First-principles data

Formula; Space group; System; Method; Result
Nb2MgO5; Cmcm, no. 63; -; r2SCAN meta-GGA; calculated smallest direct gap 0.419 eV
Al2Ga4N5P; Cm, no. 8; -; r2SCAN0; calculated band gap 1.96 eV
Mg6GeO8; Fm-3m, no. 225; +0.8% isotropic strain within the (001) plane; rigid-ion Morse (force field); "energy relative to the unstrained cell 1.021 meV/atom; mean in-plane stress, positive in tension 1.978 GPa"
Au2SbSe; R-3m, no. 166; -; BLYP; "density of states within about 0.2 eV of the Fermi level 0.434 states/eV per atom; mean Fermi velocity 8.126 10⁵ m/s"
Al5NbTi6; P2/m, no. 10; external pressure of 16 GPa; HSE06 hybrid DFT; density of states within about 0.4 eV of the Fermi level 0.501 states/eV per atom
Ga5P3As2; C2; -1% biaxial strain in the (010) plane; r2SCAN meta-GGA; "hole mass (harmonic mean over directions) 0.201 m_e; energy relative to the unstrained cell 1.879 meV/atom; mean in-plane stress, positive in tension -1.403 GPa"
IrMn5; Amm2, no. 38; -; r2SCAN-L; density of states within about 0.2 eV of the Fermi level 1.191 states/eV per atom
NiRuHfSi2; Cccm, no. 66; -; r2SCAN meta-GGA; density of states within about 0.2 eV of the Fermi level 0.393 states/eV per atom